First-principles data

Q: What does DFT-r2SCAN give for Al_Co (next to 6 Co and 6 Ni) in tetragonal intermetallic Co5Ni3 (I-4m2) (1 out of 20)?
A: The DOS within ~0.4 eV of EF is 0.849 states/eV per atom, the spin polarization near the Fermi level is -66.86 %, the total magnetic moment per cell is 41.96 Bohr magnetons and the largest on-site spin moment is 1.985 Bohr magnetons.